Calculated properties

Task: estimate the r2SCAN+rVV10, for the best-conducting or the mean polarisation result for LuTe2 in Immm.
Answer: lowest plasmon energy for the electric field along the most conductive direction or averaged over directions 2.35 eV

Q: What does PBEsol, for the best-conducting or the mean polarisation give for BaTaO3 in Pm-3m (wavelength: 633, thickness: 200)?
A: The lowest plasmon energy for the electric field along the most conductive direction or averaged over directions is 1.94 eV.

Q: What does r2SCAN, for the best-conducting or the mean polarisation give for Li7Pd4Ga5 in P-43m (remark: above a zero of ε1 at 4.34 eV that is too damped to count)?
A: The lowest plasmon energy for the electric field along the most conductive direction or averaged over directions is 14.14 eV.

Task: estimate the r2SCAN+rVV10, for the best-conducting or the mean polarisation result for LiSb2As in P4/mmm.
Answer: lowest plasmon energy for the electric field along the most conductive direction or averaged over directions 4.94 eV

Q: What does r2SCAN, for the best-conducting or the mean polarisation give for CaAgCd in Pnma?
A: The lowest plasmon energy for the electric field along the most conductive direction or averaged over directions is 8.36 eV.

Q: What does r2SCAN, for the best-conducting or the mean polarisation give for BaAg2Ge2 in I4/mmm (remark: above a zero of ε1 at 3.38 eV that is too damped to count)?
A: The lowest plasmon energy for the electric field along the most conductive direction or averaged over directions is 11.38 eV.

Task: estimate the r2SCAN+rVV10, for the best-conducting or the mean polarisation result for Li5Hg2Bi5 in P4mm.
Answer: lowest plasmon energy for the electric field along the most conductive direction or averaged over directions 12.32 eV

Task: estimate the r2SCAN+rVV10, for the best-conducting or the mean polarisation result for Sn4As3 in R-3m (remark: above a zero of ε1 at 0.78 eV that is too damped to count).
Answer: lowest plasmon energy for the electric field along the most conductive direction or averaged over directions 15.72 eV

Q: What does r2SCAN, for the best-conducting or the mean polarisation give for Sr2CaAl3 in R-3m?
A: The lowest plasmon energy for the electric field along the most conductive direction or averaged over directions is 11.08 eV.

Q: What does r2SCAN, for the best-conducting or the mean polarisation give for HfTe3 in C2/m?
A: The lowest plasmon energy for the electric field along the most conductive direction or averaged over directions is 17.74 eV.

Task: estimate the r2SCAN, for the best-conducting or the mean polarisation result for HfN6 in P63/m (remark: above a zero of ε1 at 0.53 eV that is too damped to count).
Answer: lowest plasmon energy for the electric field along the most conductive direction or averaged over directions 4.16 eV

Q: What does r2SCAN, for the best-conducting or the mean polarisation give for TlY2Te6 in I4/mmm?
A: The lowest plasmon energy for the electric field along the most conductive direction or averaged over directions is 15.71 eV.

Task: estimate the r2SCAN+rVV10, for the best-conducting or the mean polarisation result for MgCuGe in Pnma.
Answer: lowest plasmon energy for the electric field along the most conductive direction or averaged over directions 15.84 eV

Q: What does r2SCAN, for the best-conducting or the mean polarisation give for Ti2Al6SiC in R-3m?
A: The lowest plasmon energy for the electric field along the most conductive direction or averaged over directions is 16.61 eV.

Q: What does PBEsol, for the best-conducting or the mean polarisation give for Sr2CdZn3 in P-6m2 (wavelength: 555, thickness: 10)?
A: The lowest plasmon energy for the electric field along the most conductive direction or averaged over directions is 10.22 eV.

Task: estimate the PBE, for the best-conducting or the mean polarisation result for hexagonal Laves phase zirconium dialuminide (wavelength: 250, thickness: 10).
Answer: lowest plasmon energy for the electric field along the most conductive direction or averaged over directions 15.89 eV